Calculated properties

We ran RPBE ΔSCF on r²SCAN+rVV10 geometries on a surface W atom (bonded to 10 W, and to Mo and Cl of the adsorbate; 0.1 Å above the adsorbate-free surface's top heavy atom; one of 4 alike) beside the adsorbed product of the step MoCl4* → MoCl3* + Cl* (earlier: MoCl5 dissociates at its bond to Cl) on pristine W(110) (coverage 0.88 per nm²) (remark: its lab check passed, but had no case like this; the product may have lower forms) and found that its BE(W 4f7/2) relative to the Fermi edge with single-line experimental calibration is 31.34 eV and its W 4f7/2 chemical shift referenced to the substrate's own W 4f7/2 line is -0.05 eV.